compound; space group; functional; c44 [GPa]; ν (Hill average); longitudinal sound speed in the polycrystalline material [km s⁻¹]; speed of sound (shear waves, polycrystal) [km s⁻¹]; Debye temperature ΘD from the average sound velocity [K]
IrNaS2; R3m; PET-MAD-S 1.6 (machine-learned potential); 17.07; 0.313; 4.217; 2.198; 279.1